First-principles data

Within r²SCAN, an In atom (neighbours O at 2.09, 2.15, 2.18, 2.20, 2.25 and 2.26 Å; nearest metal Ga at 2.79 Å; 4.91 Å from the defect) at an O vacancy holding one H (charge 0; as H on metal; the missing O was bonded to 2 In and 1 Zn; nearest metals In at 1.9 Å, In at 2.3 Å, Zn at 2.4 Å, In at 3.2 Å and Zn at 3.3 Å) in low-density non-crystalline InGaZnO₄ (mass density 5.53 g/cm³) (remark: a learned potential made the glass; this form is never the stable one in HSE06) is found to have a s-projected atomic spin population (PAW sphere) of 0.003 electrons, an α minus β p-electron population in the atom's PAW sphere of 0.000 electrons and a d-orbital spin population in the atom's PAW sphere of 0.001 electrons.